{"compound": "AlGaNP", "space_group": "Pm, monoclinic", "system": "(1,1) superlattice", "method": "DFT-PBE", "volume [Å³/atom]": 15.7}
{"compound": "KLaHfSnO6", "space_group": "P4mm, tetragonal", "system": "(1,1) superlattice", "method": "MACE-MPA-0+D3(BJ) (machine-learned potential)", "shear modulus (Hill average) [GPa]": 90.08, "Young's modulus (Hill average) [GPa]": 228.9, "highest zone-centre vibration of the computed cell [cm⁻¹]": 768.8, "Poisson's ratio (Hill average)": 0.271, "longitudinal speed of sound in a polycrystal [km/s]": 6.421, "transverse speed of sound in a polycrystal [km/s]": 3.600}
{"compound": "Cd4Zn2Se3S3", "space_group": "Pm", "system": "1 + 1 superlattice", "method": "Stillinger-Weber (force field)", "bulk modulus [GPa]": 65}
{"compound": "LiCdB2", "space_group": "P-6m2, hexagonal", "system": "(1,1) superlattice", "method": "DFT-PBEsol", "density [g/cm³]": 4.829, "mean distance to the nearest neighbour [Å]": 2.010, "lattice constant c [Å]": 3.240, "mean distance from Cd to its 3 nearest neighbours [Å]": 2.400}